A germanium substitutional on oxygen (next to 1 Ti) in BaTiO3 (barium titanate) (space group Pm, monoclinic) (substitution level 1/18) was studied in r2SCAN meta-GGA, where its substitution energy equals 9.4 eV.
Within HSE06 hybrid DFT, a lead substitutional on gold (next to 9 Au and 3 Sn) in Au5 Sn1 (space group R32, rhombohedral) (substitution level 1/20) (remark: doubtful) is found to have a substitution energy of 0.6 eV.
Fe substituting for Li (3-fold site) in Li2O (space group Pnma) (1 in 16) was studied in optB88-vdW, where its substitution energy equals 4.5 eV.
Pb substituting for Ga in Zn3GaO4 (space group I-42m) (1 in 4) was studied in HSE06 hybrid DFT, where its substitution energy equals 1.6 eV.
Cd substituting for In (site 2 of 4) in Ni6CuIn5 (space group P-6m2) (1 in 15) was studied in DFT (PBEsol), where its substitution energy equals 0.4 eV.
Within DFT (PBEsol), an aluminum substitutional on scandium (6-fold site) in Cl12 Sc7 (space group R-3, rhombohedral) (substitution level 1/14) is found to have a substitution energy of 3.0 eV.
Within r2SCAN+SOC, C substituting for Si in Sc4Si3 (space group I-43d) (1 in 12) is found to have a substitution energy of 1.5 eV.
An antimony substitutional on tellurium (next to 4 Tl and 2 Zr) in Te4 Tl4 Zr1 (space group C2/m, monoclinic) (substitution level 1/12) was studied in HSE06 hybrid DFT (remark: doubtful), where its substitution energy equals 1.6 eV.
A beryllium substitutional on copper in copper aluminate spinel (substitution level 1/4) was studied in MACE-MPA-0 (machine-learned potential), where its substitution energy equals -4.2 eV.
Within r2SCAN+D3(BJ)-ATM, a tin substitutional on aluminum (4-fold site) in Al5 Ba5 In1 (space group P-6m2, hexagonal) (substitution level 1/15) is found to have a substitution energy of -0.7 eV.
A gold substitutional on niobium in In1 Nb3 (space group Pm-3n, cubic) (substitution level 1/24) was studied in r2SCAN+rVV10, where its substitution energy equals -0.5 eV.
Within PBEsol+D3(BJ), Bi substituting for Sr in LiSrP (space group P-6m2) (1 in 8) (remark: doubtful: it includes the strain energy of another functional's geometry) is found to have a substitution energy of 2.4 eV.
Within PET-OMat-S (machine-learned potential), a cesium substitutional on barium in Ba1 Cu2 O2 (space group I41/amd, tetragonal) (substitution level 1/6) is found to have a substitution energy of 2.4 eV.
Sn substituting for Hf (6-fold site) in HfGeSiN4 (space group Cm) (1 in 4) was studied in r2SCAN meta-GGA (remark: doubtful), where its substitution energy equals 4.3 eV.
Within DFT (PBEsol), a zinc substitutional on germanium in L12 Ni3Ge (substitution level 1/8) is found to have a substitution energy of 0.9 eV.
A bismuth substitutional on antimony (next to 1 Al and 3 In) in Al1 As4 In5 Sb2 (space group P1, triclinic) (substitution level 1/4) was studied in PET-OMat-S (machine-learned potential), where its substitution energy equals 0.4 eV.
A hydrogen substitutional on oxygen in ZnO (zinc oxide) (space group F-43m, cubic) (substitution level 1/16) was studied in HSE06 hybrid DFT (remark: doubtful: it includes the strain energy of another functional's geometry), where its substitution energy equals 4.8 eV.
A hafnium substitutional on yttrium in Cu1 O3 Y1 (space group Pnma, orthorhombic) (substitution level 1/8) was studied in DFT (PBEsol), where its substitution energy equals -1.0 eV.
A strontium substitutional on calcium (14-fold site) in Ca9 O2 Sn3 (space group P-3m1, trigonal) (substitution level 1/18) was studied in r2SCAN meta-GGA, where its substitution energy equals 0.3 eV.
Within r2SCAN meta-GGA, Ga substituting for Al in Pt3Al (space group Pm-3m) (1 in 8) is found to have a substitution energy of 1.0 eV.
A nitrogen substitutional on oxygen (site 2 of 4) in O4 Sc2 Zn1 (space group R3m, rhombohedral) (substitution level 1/16) was studied in DFT (PBEsol), where its substitution energy equals 5.5 eV.
Within AM05, an antimony substitutional on silicon (next to 3 Ru, 4 Sc and 2 Ti) in Ru3 Sc2 Si3 Ti1 (space group Cm, monoclinic) (substitution level 1/9) (remark: doubtful: it includes the strain energy of another functional's geometry) is found to have a substitution energy of 1.0 eV.
Zr substituting for Ti (site 2 of 3) in TiTaO4 (space group Cmm2) (1 in 6) was studied in PET-OMat-S (machine-learned potential), where its substitution energy equals -0.7 eV.
A silicon substitutional on sulfur in 1T-titanium disulfide (space group P-3m1, trigonal) (substitution level 1/18) was studied in r2SCAN meta-GGA (remark: doubtful: it includes the strain energy of another functional's geometry), where its substitution energy equals 3.8 eV.